Task: estimate the DFT (PBEsol) result for the Sc(Cd)^{0} defect in NaScHgCd in P4mm (32-atom host supercell, chemical potentials taken from the elemental phases).
Answer: formation energy 0.78 eV

Task: estimate the DFT (PBEsol) result for the Ca(Cu)^{0} defect in CaCuO2 in P4/mmm (32-atom host supercell, chemical potentials taken from the elemental phases).
Answer: formation energy -2.80 eV

Task: estimate the PET-OMAD-S (machine-learned potential) result for the Va(Si)^{0} defect in WSiC2 in R3m (28-atom host supercell, chemical potentials taken from the elemental phases).
Answer: formation energy 4.30 eV

Task: estimate the DFT (PBE) result for the Va(Si)^{0} defect (site 2 of 2) in HfZrSi2O8 in I-4m2 (36-atom host supercell, chemical potentials taken from the elemental phases).
Answer: formation energy 14.77 eV

Q: What does DFT (PBEsol) give for the Va(Al)^{0} defect (site 3 of 3) in GaAl5 in C2/m (Ga-rich case, periodic cell with 36 atoms)?
A: The formation energy is 0.64 eV.

Q: What does SevenNet-0+D3(BJ) (machine-learned potential) give for the Va(W)^{0} defect (next to 4 S and 2 Se) in W2Mo2S7Se in Cm (24-atom host supercell, chemical potentials taken from the elemental phases)?
A: The formation energy is 4.63 eV.

Task: estimate the DFT (PBEsol) result for the Si(Ta)^{0} defect in TaSiC2 in P63mc (32-atom host supercell, chemical potentials taken from the elemental phases) (remark: doubtful: it includes the strain energy of another functional's geometry).
Answer: formation energy 0.11 eV

Q: What does PET-OMAD-S (machine-learned potential) give for the Hf(Zr)^{0} defect (site 1 of 2) in HfZr3CN3 in Pmmm (32-atom host supercell, chemical potentials taken from the elemental phases)?
A: The formation energy is -0.06 eV.

Task: estimate the PET-MAD-S 1.6 (machine-learned potential) result for a neutral Cu-on-Sn antisite in kesterite Cu2ZnSnSe4 in I-4 (32-atom cell, from the pure elements).
Answer: formation energy 1.22 eV

Q: What does r²SCAN+rVV10 give for the Fe(Cr)^{0} defect in CrFeO3 in R-3 (40-atom host supercell, chemical potentials taken from the elemental phases)?
A: The formation energy is 1.87 eV.

Q: What does vdW-DF give for the Va(Se)^{0} defect (site 1 of 4) in TaSSe in P3m1 (36-atom host supercell, chemical potentials taken from the elemental phases) (remark: doubtful: it includes the strain energy of another functional's geometry)?
A: The formation energy is 2.48 eV.

Q: What does PET-OMAD-S (machine-learned potential) give for the Se(Te)^{0} defect in TiSeTe in P-3m1 (biaxially strained by +1% in the (0001) plane (ordered-cell indices), supercell of 24 atoms, chemical potentials of the pure elements) (remark: doubtful: it includes the strain energy of another functional's geometry)?
A: The formation energy is -0.53 eV.

Q: What does MACE-MPA-0 (machine-learned potential) give for the Va(Mo)^{0} defect in MoTaS2Se2 in P3m1 (24-atom host supercell, chemical potentials taken from the elemental phases) (remark: doubtful: it includes the strain energy of another functional's geometry)?
A: The formation energy is 4.26 eV.

Q: What does vdW-DF-cx give for the H(i)^{0} defect in Ga3BAs4 in P-43m (32-atom host supercell, chemical potentials taken from the elemental phases) (remark: doubtful: it includes the strain energy of another functional's geometry)?
A: The formation energy is 0.87 eV.

Task: estimate the DFT (PBEsol) result for the Va(Cu)^{0} defect in delafossite LaCuO2 (32-atom host supercell, chemical potentials taken from the elemental phases).
Answer: formation energy 1.54 eV

Task: estimate the DFT-LDA result for the Va(Ga)^{0} defect (site 4 of 4) in Ga4Te2SeS in P3m1 (32-atom host supercell, chemical potentials taken from the elemental phases) (remark: doubtful: it includes the strain energy of another functional's geometry).
Answer: formation energy 1.91 eV